Calculated properties

crystal	space group	system	theory	E_vac − E_VBM [eV]
Hf3Ni4Sb4	#121	(101) surface plane, terminated by a half layer of Sb over Ni, from the bulk band edges	r²SCAN	4.64